Formula & Space group & Method & Unscreened Drude plasma energy [eV] & Lowest bare plasma energy over all polarisations [eV] & Position of the lowest plasmon resonance [eV] & −ε′/ε″ (633 nm) & Percentage of solar radiation absorbed by an opaque slab [%] & Visible light transmittance of a 10 nm film [%] \\
\hline
intermetallic Zr$_8$Cu$_3$Zn & P4/mmm & DFT (r2SCAN) & 3.47 & 2.79 & 15.65 & 0.02 & 39 & 19 \\